an isolated pair of neutral Lu and Os atoms, lowest electronic state found, spin-unrestricted
functional: scalar-relativistic r²SCAN
expectation value of S² (1.6 Å apart): 0.76
expectation value of S² (1.8 Å apart): 0.76
expectation value of S² (2 Å apart): 0.79

pristine am-InGaZnO4 surface, In atom (bonded to 3 N, and to 2 O of the surface) of intact adsorbed In(NMe2)3, coverage 0.86 per nm²
functional: r²SCAN ΔSCF on r²SCAN+rVV10 geometries
remark: not checked against measurements; one small patch, and a learned potential made the glass
core-level In 3d5/2 binding-energy shift (relative to In bonded to 3 N in gaseous In(NMe2)3): 0.60 eV
initial-state part of the In 3d5/2 shift (relative to In bonded to 3 N in gaseous In(NMe2)3): 1.65 eV
final-state (screening) part of the In 3d5/2 shift (relative to In bonded to 3 N in gaseous In(NMe2)3): -1.05 eV